First-principles data

At the N12 level, the neutral hafnium vacancy (next to 10 Cu, 2 Ga and 2 Hf) in Cu₃GaHf₂ in Fmmm (36-atom cell) shows a DOS near E_F (about ±0.4 eV) of 0.672 states/eV per atom.
At the r²SCAN level, ordered Mg₀.₇₅Zn₀.₂₅Cu₂ in Cm shows a DOS near E_F (about ±0.4 eV) of 0.359 states/eV per atom.
At the SOGGA11 level, Al₁₆FeMn₁₅ in Fm3̄m shows a DOS near E_F (about ±0.4 eV) of 0.984 states/eV per atom, a spin polarization near the Fermi level of -70.67 % and a largest local spin magnetic moment μ_spin of 2.067 μ_B.
According to optB86b-vdW, W substituting for Ta in La2TaIr3Si4 in P-4m2 (1 in 4) has a DOS near E_F (about ±0.4 eV) of 0.627 states/eV per atom.
According to r²SCAN, neutral interstitial oxygen in BiC₂Hf₄Sn in P6̄m2 (32-atom cell) has a DOS near E_F (about ±0.4 eV) of 0.347 states/eV per atom.
At the optB88-vdW level, Pb substituting for Ga (site 1 of 3) in Mg2PdGa8 in Cmmm (1 in 24) shows a DOS near E_F (about ±0.4 eV) of 0.365 states/eV per atom.
At the r²SCAN level, a neutral Si vacancy (site 2 of 4) in Si7C3 in I-4m2 (50-atom cell) shows a DOS near E_F (about ±0.4 eV) of 0.057 states/eV per atom.
At the BLYP level, a neutral native nickel interstitial in NiSi₈Ti₄Zr₃ in Pm (32-atom cell) (remark: doubtful: the average over energy may be far from the value at the Fermi level itself, and can even change the other way) shows a DOS near E_F (about ±0.4 eV) of 0.466 states/eV per atom.
According to r²SCAN+D3(BJ)+SOC, the neutral ruthenium vacancy in Pd₂Rh₅Ru in I4/mmm (32-atom cell) has a DOS near E_F (about ±0.4 eV) of 1.299 states/eV per atom.
At the r²SCAN+rVV10 level, CuFe₃Sc₂ in P6₃/mmc shows a DOS near E_F (about ±0.4 eV) of 0.812 states/eV per atom, a spin polarization near the Fermi level of -46.38 % and a largest local spin magnetic moment μ_spin of 2.587 μ_B.
According to r²SCAN+D3(BJ), AgAl in I4mm has a DOS near E_F (about ±0.4 eV) of 0.341 states/eV per atom.
According to TM, a neutral Co-on-Cr antisite in CrCo4Ga3 in P4/mmm (32-atom cell) has a DOS near E_F (about ±0.4 eV) of 0.640 states/eV per atom, a spin polarization near the Fermi level of 20.74 %, a total magnetization of the cell of 17.54 μ_B and a largest local spin magnetic moment μ_spin of 2.042 μ_B.
At the PBEsol+SOC level, a neutral P-on-Ni antisite in UNi2P2 in I4/mmm (25-atom cell) shows a DOS near E_F (about ±0.4 eV) of 1.261 states/eV per atom, a total magnetization of the cell of 5.08 μ_B, a largest local spin magnetic moment μ_spin of 1.020 μ_B and a max. abs. orbital moment on a single atom of 1.152 μ_B.
According to r²SCAN, Al₂Ni₅Pd₆Pt₃ in C2 (remark: doubtful) has a DOS near E_F (about ±0.4 eV) of 0.774 states/eV per atom and a mixing enthalpy with respect to I4/mmm Pt₄Pd₃Al and I4/mmm Ni₄Pd₃Al of -29.86 meV/atom.
At the GFN1-xTB (tight binding) level, boron at the carbon position (site 1 of 3) in C₃Ge₂Si₃ in Pm (1 in 12) shows a DOS near E_F (about ±0.4 eV) of 0.093 states/eV per atom.
According to HSEsol, barium at the lanthanum position in AlCLaY₂ in P2/m (1 in 6) has a DOS near E_F (about ±0.4 eV) of 0.416 states/eV per atom.
According to r²SCAN, TiMoCo6 in P4/mmm has a DOS near E_F (about ±0.4 eV) of 0.828 states/eV per atom.
At the r²SCAN+SOC level, a neutral native tellurium interstitial in Bi₂La₃Te in P3̄m1 (24-atom cell) shows a DOS near E_F (about ±0.4 eV) of 0.355 states/eV per atom.
At the PBEsol level, Ag substituting for Pd in Sc4PdNi3 in R-3m (1 in 4) shows a DOS near E_F (about ±0.4 eV) of 0.700 states/eV per atom.
At the r²SCAN level, Co₆Rh₂Ru in Immm shows a DOS near E_F (about ±0.4 eV) of 1.548 states/eV per atom.
According to r²SCAN, the neutral barium vacancy in Au₃BaPt₂ in P6/mmm (36-atom cell) has a DOS near E_F (about ±0.4 eV) of 0.449 states/eV per atom.
At the r²SCAN level, sulfur at the nitrogen position in NOZr₆ in R3̄ (1 in 4) shows a DOS near E_F (about ±0.4 eV) of 0.585 states/eV per atom.
According to r²SCAN, tin at the gallium position (site 2 of 3) in CuGa₄La₂Rh₃ in P4̄m2 (1 in 16) has a DOS near E_F (about ±0.4 eV) of 0.654 states/eV per atom.
At the PBEsol level, Cu₄Hg₂PbSe₈Sn in Imm2 shows a DOS near E_F (about ±0.4 eV) of 0.398 states/eV per atom and a mixing enthalpy with respect to Amm2 Cu₂HgSnSe₄ and Amm2 Cu₂HgPbSe₄ of -1.714 meV/atom.
At the HSE12s level, Ir₇Ni in Fm3̄m (remark: doubtful: the run may have ended in a false, metastable or unconverged electronic or spin state) shows a DOS near E_F (about ±0.4 eV) of 0.555 states/eV per atom, a spin polarization near the Fermi level of -19.75 % and a largest local spin magnetic moment μ_spin of 1.508 μ_B.
According to HSE12s, CaTaAs2 in R-3m has a DOS near E_F (about ±0.4 eV) of 0.385 states/eV per atom.
At the r²SCAN+D3(BJ) level, oxygen at the nitrogen position (site 1 of 2) in N₆TiY₅ in C2/m (1 in 18) shows a DOS near E_F (about ±0.4 eV) of 0.206 states/eV per atom.
According to HSE06, neutral antisite manganese on the germanium sublattice (site 1 of 3) in Cu₃Ge₄La₂Mn in P4̄m2 (30-atom cell) has a DOS near E_F (about ±0.4 eV) of 0.234 states/eV per atom, a spin polarization near the Fermi level of 18.52 %, a total magnetization of the cell of 18.09 μ_B and a largest local spin magnetic moment μ_spin of 4.411 μ_B.
According to PBEsol, AgCu₄ in I4/mmm has a DOS near E_F (about ±0.4 eV) of 0.281 states/eV per atom.
At the TM level, BaIr₈P₄ in P1̄ shows a DOS near E_F (about ±0.4 eV) of 0.424 states/eV per atom.
At the PBEsol level, Mo substituting for Sc in AlB2-type ScB2 in P6/mmm (1 in 18) shows a DOS near E_F (about ±0.4 eV) of 0.270 states/eV per atom.
According to r²SCAN, neutral antisite bismuth on the indium sublattice (site 3 of 3) in AuBiIn in P3m1 (36-atom cell) has a DOS near E_F (about ±0.4 eV) of 0.381 states/eV per atom.